Computed values

Task: estimate the HSEsol result for the HfTiN (11-20) surface in P3m1 (film thickness 12.4 Å).
Answer: work function φ 3.07 eV

Q: What does rVV10 give for a sheet of SnFBr in P21/m (2 layers) (remark: doubtful: the cells may differ in a second way, such as a distortion that only some of them made, so their differences needn't come from the stated change)?
A: The ionization potential is 5.64 eV.

Q: What does mBEEF give for the ordered MoGe₀.₅Si₁.₅ (110) surface in P4mm (film thickness 6.8 Å)?
A: The work function φ is 4.36 eV.

Q: What does DFT-HSE06 give for the TiTa (100) surface in Cmmm (film thickness 6.9 Å) (remark: doubtful: the cells may differ in a second way, such as a distortion that only some of them made, so their differences needn't come from the stated change)?
A: The work function φ is 4.87 eV.

Q: What does PET-OMat-S (machine-learned potential) give for Au substituting for Co (site 4 of 4) in Nb2Co8NiAl in P3m1 (1 in 24)?
A: The substitutional energy is 0.88 eV.

Q: What does HSEsol give for the ordered MgSe₀.₂₅Te₀.₇₅ (11-20) surface in R3m (film thickness 11.2 Å)?
A: The calculated band-gap energy is 3.15 eV.

Task: estimate the DFT-PBEsol result for Sr₂Ca₂Au in C2/m.
Answer: density of states within about 0.4 eV of the Fermi energy 1.078 states/eV per atom

Task: estimate the r2SCAN+D4 result for a N atom occupying an O lattice site in AuBiOS in Cmme (dopant: N, 25%).
Answer: density of states within about 0.4 eV of the Fermi energy 0.209 states/eV per atom

Task: estimate the DFT-HSE06 result for the SrCa₂Mg₂Ga₂ (11-20) surface in R-3m (film thickness 12.1 Å).
Answer: density of states within about 0.2 eV of the Fermi energy 0.446 states/eV per atom

Task: estimate the r2SCANh result for a neutral missing Pt atom (site 1 of 3) in TiPt₃SSe₇ in Cm (24-atom host supercell) (remark: doubtful).
Answer: calculated energy separation between the highest filled and lowest empty states 0.149 eV

Task: estimate the DFT-PBEsol result for an Ag atom occupying a Ti lattice site (8-fold site) in hexagonal Ti₅Si₃ (sublattice concentration 1/30).
Answer: density of states within about 0.4 eV of the Fermi energy 0.720 states/eV per atom

Task: estimate the DFT-r2SCAN result for a S atom occupying an O lattice site (4-fold site) in orthorhombic perovskite ZnGeO₃ (sublattice concentration 1/24).
Answer: substitutional energy 3.97 eV

Task: estimate the TM result for a S atom occupying an O lattice site in Sc₃IrO in Cmcm (sublattice concentration 1/6).
Answer: density of states within about 0.4 eV of the Fermi energy 0.737 states/eV per atom

Q: What does DFT-HSE06 give for the LaRhNP (100) surface in P4/nmm (film thickness 3.9 Å)?
A: The ionization potential is 3.02 eV.

Q: What does DFT-r2SCAN give for the TiRh₂ (010) surface in Pnma (film thickness 8.2 Å)?
A: The γ_surf is 2.37 J/m².

Task: estimate the DFT-PBEsol result for NbPd in P4/mmm.
Answer: V/N 15.7 Å3/atom